Calculated properties

Al₂NP (P3m1), (101̄0) in-plane biaxial strain of -2.25% by DFT (PBE) -> c 5.664 Å, ρ 2.769 g/cm^3, mean NN distance 2.013 Å, distance from aluminum to the closest atom in its first coordination shell 1.887 Å, largest Al–ligand distance in the first coordination shell 2.098 Å, εzz (z normal to the (101̄0) plane) 1.661 %
WLa₂MgO₆ (R3̄), (112̄0) in-plane biaxial strain of +3.6% by r2SCAN meta-GGA -> c 13.34 Å, ρ 7.567 g/cm^3, mean NN distance 2.077 Å, distance from magnesium to the closest atom in its first coordination shell 2.041 Å, largest Mg–ligand distance in the first coordination shell 2.094 Å, εzz (z normal to the (112̄0) plane) -4.418 %
Al₄YN₅ (R3̄m), (101̄0) in-plane biaxial strain of +1% by DFT (PBE) -> c 37.27 Å, ρ 4.521 g/cm^3, mean NN distance 2.096 Å, distance from yttrium to the closest atom in its first coordination shell 2.316 Å, largest Y–ligand distance in the first coordination shell 2.324 Å, εzz (z normal to the (101̄0) plane) -0.548 %
Tl₂PrLi (R3̄m), (101̄0) in-plane biaxial strain of -1.2% by DFT (PBE) -> c 12.82 Å, ρ 8.871 g/cm^3, mean NN distance 3.196 Å, distance from lithium to the closest atom in its first coordination shell 3.186 Å, largest Li–ligand distance in the first coordination shell 3.301 Å, εzz (z normal to the (101̄0) plane) 0.731 %